Compound, Space group, System, Method, Remark, Highest phonon wavenumber at q = 0 (without LO–TO splitting) [cm⁻¹]
Hf2Mo, No. 63, +1% strain applied along the [010] axis, r²SCAN, without LO-TO splitting, 190
CoCu2In2, P3m1, at 4 GPa, PET-OMat-S (machine-learned potential), without LO-TO splitting, 227
1T-SnSe2, -, -, rVV10, without LO-TO splitting, 221
Pb2IrRhN2, No. 47, -, r²SCAN, without LO-TO splitting, 834